In4GaP3As2 [R3m], (11-20) surface, 8.3 Å film by LAK => computed E_gap 1.68 eV
Mg3AuAg2Y3 [No. 38] by AM05 => computed E_gap 0.00 eV
ordered Na0.5K0.5Cl (11-20) surface [No. 166], 10.6-Å-thick slab by HSE06@PBE => computed E_gap 5.57 eV
H4MnO2Br2 [No. 12] by optB86b-vdW (remark: not the ground state) => computed E_gap 1.58 eV